DFT results

DFT-PBEsol run on InP (indium phosphide) (space group P6₃mc), wurtzite-type, sheared along [-12-10] on (10-10) with the remaining stresses relaxed to zero (remark: the same calculation in r2SCAN missed its lab check) finished: ideal shear strength (first peak of the true stress) = 5.10 GPa